Simulation summary

[PET-OMAD-S (machine-learned potential)] K2NiF4-type Ba2PbO4(001) surface, 19.9 Å slab: E_surf = 0.60 J m⁻²
[DFT (LDA)] KYF4 (space group R-3m), (11-20) surface, 6.0 Å film: E_surf = 0.65 J m⁻²
[PET-OMat-S (machine-learned potential)] hexagonal ReFe3(0001) surface (space group P6_3/mmc), 6.1 Å slab: E_surf = 2.76 J m⁻²
[PET-OMat-S (machine-learned potential)] KO4I (space group I41/a), (001) surface, 6.5 Å film: E_surf = 0.14 J m⁻²
[MACE-MPA-0 (machine-learned potential)] orthorhombic Li2GeO3(100) surface (space group Cmc2_1), 9.7 Å slab: E_surf = 0.61 J m⁻²
[DFT-r2SCAN] rock-salt NbC (space group Fm-3m), (001) surface, 6.7 Å film: E_surf = 1.55 J m⁻² [experimental value: NbC (Fm-3m): mean surface energy = 2.35 J/m²]
[LDA (VWN)] TiN(001) surface, 8.3 Å slab (remark: doubtful: it includes the strain energy of another functional's geometry): E_surf = 1.76 J m⁻²
[DFT-PBE] Sb4SeTe5 (space group Cm), (010) surface, 6.3 Å film: E_surf = 0.25 J m⁻²
[DFT (LDA)] Ga2AlAs3 (space group Imm2), (010) surface, 6.0 Å film (remark: doubtful: it includes the strain energy of another functional's geometry): E_surf = 0.85 J m⁻²
[PET-MAD-S 1.6 (machine-learned potential)] rhombohedral Zr2CN(10-10) surface (space group R-3m), 4.7 Å slab: E_surf = 3.28 J m⁻²
[PET-OMAD-S (machine-learned potential)] HfTiO4 (space group Pmc21), (110) surface, 3.6 Å film: E_surf = 0.46 J m⁻²
[DFT-PBE] orthorhombic LiBC5(010) surface (space group Amm2), 3.8 Å slab: E_surf = 3.48 J m⁻²
[DFT-PBEsol] hexagonal CaCdGeP2(11-20) surface (space group P6_3mc), 4.0 Å slab: E_surf = 0.63 J m⁻²
[DFT (LDA)] orthorhombic ZrPtGe2(100) surface (space group Pmn2_1), 6.1 Å slab (remark: doubtful: it includes the strain energy of another functional's geometry): E_surf = 1.55 J m⁻²
[PET-MAD-S 1.6 (machine-learned potential)] cubic LiPd2Cu(110) surface (space group Fm-3m), 10.6 Å slab: E_surf = 1.41 J m⁻²
[DFT-PBE] tetragonal LuNi4P2(001) surface (space group P4_2/mnm), 8.9 Å slab (remark: doubtful: it includes the strain energy of another functional's geometry): E_surf = 1.82 J m⁻²